Calculated properties

P21/m ZrTe3(001) on P63/mmc InSe(0001)
functional: r2SCAN+rVV10
remark: this method failed a lab check: work of separation
work of separation: 0.25 J/m²